Calculated properties

We ran DFT-PBEsol on Mg₂HgZn₂Te₅ [R3m] and found that its C13 is 27.71 GPa, its C33 is 73.12 GPa, its C44 is 12.27 GPa, its isotropic Poisson ratio (VRH) is 0.338, its longitudinal wave speed c_L in a polycrystal is 3.389 km/s and its polycrystalline transverse sound velocity is 1.675 km/s.

When LaFBrI [R3m] is calculated with rVV10, the C13 is 11.26 GPa, the C33 is 30.81 GPa, the C44 is 7.60 GPa and the isotropic Poisson ratio (VRH) is 0.294.

We ran DFT (LDA) on CaBiAsO6 [P312] and found that its C13 is 61.31 GPa, its C33 is 120.3 GPa, its C44 is 49.17 GPa, its isotropic Poisson ratio (VRH) is 0.293, its longitudinal wave speed c_L in a polycrystal is 5.501 km/s and its polycrystalline transverse sound velocity is 2.974 km/s.

When Mg₂GeO₄ [I4̄2m] is calculated with hybrid DFT (HSE06), the C13 is 78.17 GPa, the C33 is 97.45 GPa, the C44 is 50.30 GPa, the isotropic Poisson ratio (VRH) is 0.336, the longitudinal wave speed c_L in a polycrystal is 6.372 km/s and the polycrystalline transverse sound velocity is 3.166 km/s. In experiments on Mg2GeO4 (olivine structure, Pnma), the longitudinal speed of sound is 7.31 km/s (polycrystal, bulk density 4.038 g/cm3) and the transverse speed of sound is 4.16 km/s (polycrystal, bulk density 4.038 g/cm3).

We ran DFT-PBEsol on Ga₂LuAlS₆ [R3] and found that its C13 is 54.81 GPa, its C33 is 128.0 GPa, its C44 is 26.15 GPa, its isotropic Poisson ratio (VRH) is 0.348, its longitudinal wave speed c_L in a polycrystal is 5.200 km/s and its polycrystalline transverse sound velocity is 2.511 km/s.

We ran DFT-PBEsol on Mg₂BeZnS₄ [R3m] and found that its C13 is 43.50 GPa, its C33 is 138.9 GPa, its C44 is 16.91 GPa, its isotropic Poisson ratio (VRH) is 0.343, its longitudinal wave speed c_L in a polycrystal is 6.144 km/s and its polycrystalline transverse sound velocity is 3.004 km/s.

We ran DFT-PBEsol on InGa4AlN6 [P3m1] and found that its C13 is 93.63 GPa, its C33 is 364.9 GPa, its C44 is 77.21 GPa, its isotropic Poisson ratio (VRH) is 0.276, its empirically predicted hardness H_V is 14.18 GPa and its longitudinal wave speed c_L in a polycrystal is 7.174 km/s.

We ran DFT-PBEsol on MgCd₂ZnTe₄ [R3m] and found that its C13 is 28.07 GPa, its C33 is 71.94 GPa, its C44 is 12.55 GPa, its isotropic Poisson ratio (VRH) is 0.340, its longitudinal wave speed c_L in a polycrystal is 3.398 km/s and its polycrystalline transverse sound velocity is 1.672 km/s.